Crystal & Symmetry & System & Theory & Calculated band-gap energy [eV] \\
\hline
CaLa$_{2}$Zn & #99 & - & HSE06 hybrid DFT & 0.00 \\
FeCr$_{2}$S$_{4}$(001) & #12 & 5.1 Å slab & r2SCAN meta-GGA & 0.00 \\
Nb$_{5}$Ir$_{4}$Pd & #123 & - & DFT (PBEsol) & 0.00 \\
MnAu$_{2}$Ag(100) & #119 & 8.0 Å slab & TASK & 0.00 \\